high-pressure UO₃(1 0 0) surface, 5.2 Å thin film | GGA-PBEsol | ionization potential (IP): 7.8 eV